DFT results

| compound | system | functional | remark | NQCC C_Q for ¹⁷O [MHz] |
|---|---|---|---|---|
| InGaZnO₄ in a low-density amorphous state at 5.53 g/cm³ | O atom (bonded to 2 In and 2 Zn at 2.00 to 2.21 Å), defect-free, quenched sample 6 | r2SCAN with semicore states | such values missed their lab check; a learned potential made the glass | 2.28 |